r2SCAN+D3(BJ) run on K2Li2RhO4 [C2/m], F substituting for O (3-fold site), 1 in 16 (remark: doubtful: it includes the strain energy of another functional's geometry) finished: substitution energy = -1.46 eV
DFT-HSE06 run on La2Pd3ZnGe4 [C222], Cu substituting for Ge (site 2 of 3), 1 in 12 finished: density of states within about 0.4 eV of the Fermi level = 0.332 states/eV per atom
DFT-r2SCAN run on Co1 Cr1 La2 O6 [R-3], neutral La vacancy defect (VLa), supercell size: 40 atoms, reference: pure elements (remark: doubtful: it includes the strain energy of another functional's geometry) finished: formation energy = 8.40 eV
DFT-r2SCAN run on Ag2 Hg1 O1 Si1 Te3 [Cm] finished: volume = 28.3 Å³/atom
DFT-r2SCAN run on α-cristobalite germanium(IV) oxide [P4_12_12], (1 0 1) surface plane, film 4.1 angstroms in thickness finished: surface energy = 0.42 J/m2
DFT-PBEsol run on B1 Ga2 Mg3 Ru3 [P31m], Mg-site Pb (PbMg), 1 of 9 replaced finished: substitution energy = 1.50 eV
DFT-PBEsol run on Mg2 Sn5 [P4/mbm], (1 0 0) surface plane, film 5.2 angstroms in thickness finished: work function = 4.16 eV
DFT-r2SCAN run on Co1 Fe5 Si2 [P-4m2], Co-site Pt (PtCo), 1 of 4 replaced finished: density of states within about 0.4 eV of the Fermi level = 0.562 states/eV per atom, spin polarisation near the Fermi level = -29.17 %, net spin moment of the cell = 49.11 μB, largest spin moment on one atom = 2.777 μB
r2SCAN+D3(BJ)-ATM run on As3 In8 P4 Sb1 [P3m1], neutral interstitial In (In_i), supercell size: 48 atoms, reference: pure elements finished: formation energy = 2.25 eV
HSEsol run on Ce2 Pb1 Pd2 [P4/mbm] finished: computed band gap = 0.00 eV
DFT-HSE06 run on Na2PuCl6 [C2/m] finished: magnetic moment = 0.44 μB/atom
DFT-HSE06 run on RbMnO4 (rubidium permanganate) [Pnma], Mn-site Re (ReMn), 1 of 4 replaced finished: computed widest gap near the Fermi level = 3.699 eV, computed gap between filled and empty levels = 3.699 eV